formula  symmetry  functional  mean distance from Hg to its 12 nearest neighbours [Å]
Pt3Au6ZnHg2  #35  r²SCAN  2.914